DFT results

amorphous In-Ga-Zn oxide (In:Ga:Zn = 1:1:2), Ga atom (bonded to 6 O; to 5 O without the defect; 3.96 Å from the defect) at interstitial H (charge -1; as H on metal; nearest metals Zn at 1.7 Å, Zn at 1.7 Å, Ga at 2.5 Å, Zn at 3.0 Å and Ga at 3.2 Å)
functional: LAK on r²SCAN geometries
remark: such values missed their lab check; a learned potential made the glass; usually not the lowest form at this charge
⁷¹Ga quadrupole coupling constant (C_Q): 10.7 MHz

a-In–Ga–Zn–O with cation ratio In:Ga:Zn = 2:1:1, Ga atom (neighbours O at 1.81, 1.84, 1.90 and 2.30 Å; H at 1.69 Å; nearest metal Zn at 2.93 Å; 1.69 Å from the defect) at interstitial H (charge -1; as H on metal; nearest metals Ga at 1.7 Å, Ga at 1.7 Å, Ga at 2.8 Å, Ga at 3.1 Å and Zn at 3.3 Å)
functional: r²SCAN
remark: such values missed their lab check; a learned potential made the glass; usually not the lowest form at this charge; the sign means little, as η is near 1
⁷¹Ga quadrupole coupling constant (C_Q): -18.3 MHz
asymmetry ηQ of the quadrupole coupling tensor: 0.94

a-InGaZnO4 (cooling rate 270 K/ps), Ga atom (bonded to 4 O; 3.08 Å from the defect) at interstitial H (charge -1; as H on metal; nearest metals In at 1.8 Å, Zn at 2.1 Å, In at 2.8 Å, Ga at 3.1 Å and Zn at 3.3 Å)
functional: HSE06 on r²SCAN geometries
remark: such values missed their lab check; a learned potential made the glass; usually not the lowest form at this charge; includes a lasting rearrangement of the glass
⁷¹Ga quadrupole coupling constant (C_Q): 21.3 MHz

amorphous Ga-Zn-O with Ga:Zn = 1:1, Ga atom (bonded to 4 O; 3.69 Å from the defect) at an O vacancy holding two H (charge 0; as two H on metals; the missing O was bonded to 2 Ga and 1 Zn; nearest metals Ga at 1.8 Å, Zn at 1.9 Å, Ga at 2.2 Å, Zn at 3.2 Å and Ga at 3.2 Å)
functional: LAK on r²SCAN geometries
remark: such values missed their lab check; a learned potential made the glass
⁷¹Ga quadrupole coupling constant (C_Q): -11.5 MHz

a-In–Ga–Zn–O with cation ratio In:Ga:Zn = 2:1:3, Ga atom (bonded to 5 O at 1.87 to 2.19 Å), pristine structure from quench run 2
functional: HSE06 on r²SCAN geometries
remark: such values missed their lab check; a learned potential made the glass; the sign means little, as η is near 1
⁷¹Ga quadrupole coupling constant (C_Q): -17.4 MHz

amorphous Ga2O3, Ga atom (bonded to 4 O; 3.51 Å from the defect) at interstitial H (charge -1; as a hydroxyl; nearest metals Ga at 2.4 Å, Ga at 2.4 Å, Ga at 2.8 Å, Ga at 3.2 Å and Ga at 3.4 Å)
functional: HSE06 on r²SCAN geometries
remark: such values missed their lab check; a learned potential made the glass; metals trap two of the electrons, and in HSE06 such forms are almost never as stable as charge +1; includes a lasting rearrangement of the glass; the sign means little, as η is near 1
⁷¹Ga quadrupole coupling constant (C_Q): -13.5 MHz

a-In–Ga–Zn–O with cation ratio In:Ga:Zn = 2:1:2, Ga atom (bonded to 4 O; 3.74 Å from the defect) at an O vacancy (charge 0; the missing O was bonded to 1 In and 2 Ga; nearest metals Ga at 1.2 Å, In at 1.9 Å, Ga at 2.1 Å, Ga at 3.3 Å and Zn at 3.4 Å)
functional: HSE06 on r²SCAN geometries
remark: such values missed their lab check; a learned potential made the glass; it may ionize in a larger cell
⁷¹Ga quadrupole coupling constant (C_Q): -19.2 MHz

amorphous Ga-Zn-O with Ga:Zn = 1:5, Ga atom (with a share of the trapped electrons; neighbours O at 1.84, 1.89 and 1.96 Å; nearest metal Zn at 2.35 Å; 3.86 Å from the defect) at interstitial H (charge -1; as a hydroxyl; nearest metals Zn at 2.4 Å, Zn at 2.4 Å, Zn at 2.4 Å, Ga at 2.9 Å and Zn at 2.9 Å)
functional: r²SCAN
remark: such values missed their lab check; a learned potential made the glass; metals trap two of the electrons, and in HSE06 such forms are almost never as stable as charge +1
⁷¹Ga quadrupole coupling constant (C_Q): -25.0 MHz
asymmetry ηQ of the quadrupole coupling tensor: 0.50

amorphous In-Ga-Zn oxide (In:Ga:Zn = 1:3:6), Ga atom (bonded to 4 O at 1.79 to 1.93 Å), defect-free, quenched sample 2
functional: r²SCAN
remark: such values missed their lab check; a learned potential made the glass; the sign means little, as η is near 1
⁷¹Ga quadrupole coupling constant (C_Q): 25.6 MHz
asymmetry ηQ of the quadrupole coupling tensor: 0.93

amorphous In-Ga-O with In:Ga = 1:2, Ga atom (bonded to 4 O at 1.81 to 1.89 Å) (the 2nd highest in coupling of 3 such), pristine structure from quench run 2
functional: r²SCAN with semicore states
remark: such values missed their lab check; a learned potential made the glass
⁷¹Ga quadrupole coupling constant (C_Q): -17.0 MHz

amorphous Ga-Zn-O with Ga:Zn = 5:1, Ga atom (neighbours O at 1.83, 1.85, 1.88 and 2.03 Å; nearest metal Ga at 3.01 Å; 2.77 Å from the defect) at an O vacancy (charge +2; the missing O was bonded to 3 Ga and 1 Zn; nearest metals Ga at 2.1 Å, Ga at 2.3 Å, Ga at 2.8 Å, Zn at 2.9 Å and Ga at 3.1 Å)
functional: HSE06 on r²SCAN geometries
remark: such values missed their lab check; a learned potential made the glass; includes a lasting rearrangement of the glass
⁷¹Ga quadrupole coupling constant (C_Q): 31.2 MHz
asymmetry ηQ of the quadrupole coupling tensor: 0.26

a-In–Ga–Zn–O with cation ratio In:Ga:Zn = 1:2:1, Ga atom (bonded to 5 O; 3.75 Å from the defect) at an O vacancy (charge 0; the missing O was bonded to 1 In and 2 Ga; nearest metals In at 1.6 Å, Ga at 1.7 Å, Ga at 2.1 Å, Ga at 3.5 Å and Ga at 3.7 Å)
functional: r²SCAN
remark: such values missed their lab check; a learned potential made the glass
⁷¹Ga quadrupole coupling constant (C_Q): 15.0 MHz
asymmetry ηQ of the quadrupole coupling tensor: 0.48

amorphous In-Ga-Zn oxide (In:Ga:Zn = 2:2:1), Ga atom (bonded to 5 O; 3.92 Å from the defect) at interstitial H (charge -1; as H on metal; nearest metals In at 1.9 Å, In at 2.0 Å, In at 2.8 Å, In at 3.1 Å and In at 3.4 Å)
functional: HSE06 on r²SCAN geometries
remark: such values missed their lab check; a learned potential made the glass; usually not the lowest form at this charge
⁷¹Ga quadrupole coupling constant (C_Q): 15.0 MHz

a-In–Ga–Zn–O with cation ratio In:Ga:Zn = 1:4:1, Ga atom (bonded to 4 O; 3.82 Å from the defect) at interstitial H (charge -1; as a hydroxyl; nearest metals Ga at 2.4 Å, Zn at 2.5 Å, Zn at 2.5 Å, Ga at 2.8 Å and In at 3.0 Å)
functional: r²SCAN
remark: such values missed their lab check; a learned potential made the glass; it may ionize in a larger cell; metals trap two of the electrons, and in HSE06 such forms are almost never as stable as charge +1
⁷¹Ga quadrupole coupling constant (C_Q): -17.4 MHz
asymmetry ηQ of the quadrupole coupling tensor: 0.17

amorphous Ga-Zn oxide (Ga:Zn = 2:1), Ga atom (bonded to 5 O; 3.18 Å from the defect) at an O vacancy (charge 0; the missing O was bonded to 2 Ga and 1 Zn; nearest metals Ga at 1.5 Å, Ga at 1.7 Å, Zn at 2.2 Å, Ga at 3.2 Å and Ga at 3.3 Å)
functional: r²SCAN
remark: such values missed their lab check; a learned potential made the glass
⁷¹Ga quadrupole coupling constant (C_Q): 13.7 MHz
asymmetry ηQ of the quadrupole coupling tensor: 0.74

amorphous In-Ga-Zn oxide (In:Ga:Zn = 2:3:1), Ga atom (bonded to 4 O; 3.76 Å from the defect) at interstitial H (charge -1; as H on metal; nearest metals Ga at 1.6 Å, In at 2.2 Å, Ga at 3.0 Å, Zn at 3.0 Å and Ga at 3.3 Å)
functional: HSE06 on r²SCAN geometries
remark: such values missed their lab check; a learned potential made the glass; usually not the lowest form at this charge; includes a lasting rearrangement of the glass
⁷¹Ga quadrupole coupling constant (C_Q): -13.0 MHz

amorphous In-Ga oxide (In:Ga = 1:1), Ga atom (bonded to 5 O at 1.83 to 2.20 Å), defect-free, quenched sample 3
functional: r²SCAN with semicore states
remark: such values missed their lab check; a learned potential made the glass
⁷¹Ga quadrupole coupling constant (C_Q): -19.3 MHz

a-In–Ga–Zn–O with cation ratio In:Ga:Zn = 3:2:1, Ga atom (bonded to 4 O; 3.70 Å from the defect) at an O vacancy (charge +2; the missing O was bonded to 3 In and 1 Ga; nearest metals In at 2.1 Å, In at 2.5 Å, In at 2.5 Å, Ga at 2.8 Å and Ga at 3.7 Å)
functional: HSE06 on r²SCAN geometries
remark: such values missed their lab check; a learned potential made the glass
⁷¹Ga quadrupole coupling constant (C_Q): -20.3 MHz